First-principles data

crystal	method	remark	result
R-3 CaPdF6(11-20) on I4/mmm BaO2(001)	r2SCAN+rVV10	-	W_sep 0.59 J m-2; shortest interatomic distance across the interface 2.55 Å; interface dipole barrier 2.64 eV
orthorhombic NiSi(011) on a hexagonal NbSi2(10-10) substrate	r2SCAN+rVV10	-	W_sep 3.30 J m-2; shortest interatomic distance across the interface 2.29 Å; contact potential difference 1.25 eV
rhombohedral CaMgC2O6(21-34) on a tetragonal GeO2(110) substrate	r2SCAN+rVV10	-	W_sep 1.20 J m-2; shortest interatomic distance across the interface 1.89 Å; interface dipole barrier -1.77 eV
rock-salt NaH(100) on a cubic BeS(110) substrate	r2SCAN+rVV10	-	W_sep 0.65 J m-2; shortest interatomic distance across the interface 1.43 Å; interface dipole barrier -2.25 eV
P6322 CaTa4O11(11-22) on P-3m1 BaMg2As2(10-11)	r2SCAN+rVV10	-	W_sep 0.88 J m-2; shortest interatomic distance across the interface 1.95 Å; interface dipole barrier 0.93 eV
orthorhombic Pd3B(010) on an orthorhombic Ta3N5(001) substrate	r2SCAN+rVV10	this method failed a lab check: work of separation	W_sep 1.96 J m-2
trigonal Te(10-10) on a tetragonal LuPO4(100) substrate	r2SCAN+rVV10	-	W_sep 0.38 J m-2; shortest interatomic distance across the interface 3.29 Å; interface dipole barrier -0.86 eV
rhombohedral Bi2Te2Se(0001) on an α-Li3N(10-10) substrate	r2SCAN+rVV10	-	W_sep 0.53 J m-2; shortest interatomic distance across the interface 2.89 Å; interface dipole barrier 1.83 eV